First-principles data

1. single Ca adatom on freestanding monolayer graphene with a divacancy edged by 4 alternating N and O dopants: r2SCAN+rVV10 (remark: not checked against measurements; leaving the opening costs more) energy barrier for passing through the monolayer from the landing site 1.40 eV
2. one Re atom on free-standing monolayer 1T-PtSe2 with two Se vacancies, one in each face and as close as they can be: r2SCAN+rVV10 (remark: not checked against measurements; may not be converged; a trap on the path costs more to leave) energy barrier for passing through the monolayer from the landing site 0.94 eV
3. one Cs atom on free-standing monolayer 1H-WSe2 with O in place of one Se of the upper face: rev-vdW-DF2 on r2SCAN+rVV10 geometries (remark: not checked against measurements) energy barrier for penetration through the sheet from above, measured from the landing site 10.58 eV, bottom-to-top penetration barrier (Eb) from the as-landed adsorbed state 9.98 eV
4. one Zr atom on free-standing monolayer 1H-MoS2 with O in place of both S atoms of one column: RPBE on r2SCAN+rVV10 geometries (remark: not checked against measurements; assumes that the spin changes freely) energy barrier for passing through the monolayer from the landing site 2.86 eV
5. one F atom on free-standing graphene with a six-atom hole (one ring) whose 6 rim atoms each carry one F: rev-vdW-DF2 on r2SCAN+rVV10 geometries (remark: r2SCAN+rVV10 missed the one such barrier measured; the atom probably desorbs more easily than it passes; changing places with one of the sheet's atoms may be far easier; changing places with one of the sheet's atoms is probably far easier; partly strain, at r2SCAN+rVV10's lattice constant) energy barrier for passing through the sheet from the landing site 2.50 eV
6. individual Mg atom on a free-standing 1H-MoTe2 monolayer in which O occupies one Te site of the upper Te plane: RPBE on r2SCAN+rVV10 geometries (remark: not checked against measurements) energy barrier for penetration through the sheet from above, measured from the landing site 2.88 eV, bottom-to-top penetration barrier (Eb) from the as-landed adsorbed state 2.17 eV
7. individual Nb atom on a free-standing 1H-MoSe2 membrane with a hole of one Mo atom and the six Se atoms bonded to it: HSE06+rVV10 on r2SCAN+rVV10 geometries (remark: not checked against measurements; the empty opening is metastable; leaving the opening costs more) energy barrier for passing through the monolayer from the landing site 0.75 eV
8. single V atom on freestanding 1H-MoTe2 monolayer with one Te vacancy in the top Te layer: RPBE on r2SCAN+rVV10 geometries (remark: not checked against measurements; the top is a crossing of two electronic states; from below, a trap on the path costs more to leave; assumes that the spin changes freely; leaving the opening costs more) energy barrier for penetration through the sheet from above, measured from the landing site 2.70 eV, bottom-to-top penetration barrier (Eb) from the as-landed adsorbed state 0.36 eV